compound & symmetry & case & theory & result \\
\hline
(0 1 1)-oriented triclinic BiNbO$_{4}$ surface & - & outermost layer O, subsurface O, O and Nb & r²SCAN & outward relaxation of surface O atoms relative to the slab center 0.47 angstrom \\
(0 1 1)-oriented Na$_{4}$SnO$_{4}$ surface & P$\bar{1}$ & outermost layer Na, subsurface NaO & r²SCAN & outward relaxation of surface Na atoms relative to the slab center -0.06 angstrom \\
(2 1 0)-oriented RbH$_{2}$PO$_{2}$ surface & Pnma & outermost layer H, subsurface O & r²SCAN & outward relaxation of surface H atoms relative to the slab center 0.06 angstrom \\
BaCaGeS4 & P21/m, #11 & (010) face, terminated by a half layer of S over BaCaGeS2 and 2 S & r2SCAN+rVV10 & outward relaxation of surface S atoms relative to the slab center -0.17 angstrom \\
Sc6AsS4 & Cmcm & (100) surface, ending in Sc6AsS4 over Sc6AsS4 & r²SCAN & outward relaxation of surface As atoms relative to the slab center 0.03 angstrom; outward relaxation of surface S atoms relative to the slab center 0.10 angstrom \\
(1 1 0)-oriented wolframite-type ZnWO$_{4}$ surface & - & outermost layer O, subsurface O & r²SCAN & outward relaxation of surface O atoms relative to the slab center 0.14 angstrom \\
AuIn2 & Fm-3m & (110) surface, ending in half a plane of AuIn2 over AuIn2 & r²SCAN & outward relaxation of surface Au atoms relative to the slab center -0.28 angstrom; outward relaxation of surface In atoms relative to the slab center -0.12 angstrom \\
(1 0 $\bar{2}$)-oriented BiMgVO$_{5}$ surface & P2$_{1}$/c & outermost layer O, subsurface BiO, O, V, Mg and O & r²SCAN & outward relaxation of surface O atoms relative to the slab center 1.02 angstrom \\
(1 0 $\bar{2}$)-oriented SrCo(CO$_{3}$)$_{2}$ surface & P$\bar{1}$ & outermost layer O, subsurface O and SrCoC$_{2}$O$_{2}$ & r2SCAN+U & outward relaxation of surface O atoms relative to the slab center -0.28 angstrom \\
AgIrSbO6 & P-31c & (0001) surface, ending in half a plane of Ag over 3 O & r²SCAN & outward relaxation of surface Ag atoms relative to the slab center -0.44 angstrom \\
(0 0 1)-oriented Mg(NH$_{3}$)(H$_{5}$BN)$_{2}$ surface & P2$_{1}$/c & outermost layer N (out of NH), subsurface a half-occupied layer of H, H (out of NH) and HB & r2SCAN+rVV10 & outward relaxation of surface N atoms relative to the slab center 0.13 angstrom \\
DyNiP & P63/mmc & (10-10) surface, ending in 0.5 Dy (out of 2 Dy) over Ni (out of NiP), P (out of NiP), 1.5 Dy (out of 2 Dy) and NiP & r²SCAN & outward relaxation of surface Dy atoms relative to the slab center -0.36 angstrom \\
(1 0 0)-oriented Ag$_{3}$PS$_{4}$ surface & Pmn2$_{1}$ & outermost layer AgS, subsurface AgPS$_{2}$ & r²SCAN & outward relaxation of surface S atoms relative to the slab center 0.05 angstrom; outward relaxation of surface Ag atoms relative to the slab center -0.53 angstrom \\
(1 1 1)-oriented L12 TiAl$_{3}$ surface & Pm$\bar{3}$m & outermost layer TiAl$_{3}$, subsurface TiAl$_{3}$ & r²SCAN & outward relaxation of surface Ti atoms relative to the slab center -0.14 angstrom; outward relaxation of surface Al atoms relative to the slab center 0.18 angstrom \\
(0 1 0)-oriented FeVO$_{4}$-II surface & - & outermost layer a half-occupied layer of Fe, subsurface 2 O & r2SCAN+U & outward relaxation of surface Fe atoms relative to the slab center -1.23 angstrom \\
CuMg2(PO4)2 & P-1 & (001) surface, ending in O over O and Mg & r²SCAN & outward relaxation of surface O atoms relative to the slab center -0.01 angstrom \\